First-principles data

1. Na2O11Ti6 in C2/m, #12: r2SCAN meta-GGA elastic shear modulus 58 GPa, E-modulus 150 GPa
2. Hf2N2Po in P42/nmc, #137: r2SCAN meta-GGA elastic shear modulus 45 GPa, E-modulus 120 GPa
3. AgBCuGaS4 in P2221, #17: r²SCAN+rVV10 elastic shear modulus 36 GPa, E-modulus 96 GPa
4. AsK3Se3W in Pnma, #62: r2SCAN meta-GGA elastic shear modulus 8 GPa, E-modulus 20 GPa
5. BiCs3O8V2 in P-3m1, #164: r2SCAN meta-GGA elastic shear modulus 19 GPa, E-modulus 50 GPa
6. AgCu2Se4Ta in Pma2, #28: r2SCAN meta-GGA elastic shear modulus 18 GPa, E-modulus 44 GPa
7. Pd27Sn26Ti25 in R3, #146: r2SCAN meta-GGA elastic shear modulus 48 GPa, E-modulus 128 GPa
8. Se2Ta5 in I4/mmm, #139: r²SCAN+rVV10 elastic shear modulus 48 GPa, E-modulus 122 GPa
9. BeI4Mg in I222, #23: r²SCAN+rVV10 elastic shear modulus 5 GPa, E-modulus 12 GPa
10. Hg12S14Sr3Te in C2, #5: r²SCAN+rVV10 elastic shear modulus 15 GPa, E-modulus 37 GPa
11. nickel(II) stannate in R-3, #148: r²SCAN+U elastic shear modulus 83 GPa, E-modulus 216 GPa
12. Ge3Ir3K2 in Cmcm, #63: r2SCAN meta-GGA elastic shear modulus 23 GPa, E-modulus 60 GPa